First-principles data

crystal & symmetry & case & method & volume [A^3/atom] \\
\hline
GeMoO$_{5}$ & P4/n & no spin & r2SCAN+rVV10 & 12 \\
Ga$_{2}$V$_{3}$S$_{6}$ & P-3 & no spin & r2SCAN+rVV10 & 16 \\